We ran rVV10 on Ge4S2Se5Te (space group No. 156) (remark: without LO-TO splitting) and found that its highest Γ-point phonon frequency is 322 cm^-1.

When 2H-silver (strained +6.75% in shear between [0001] and [11-20]) is calculated with EAM (force field) (remark: without LO-TO splitting), the highest Γ-point phonon frequency is 177 cm^-1.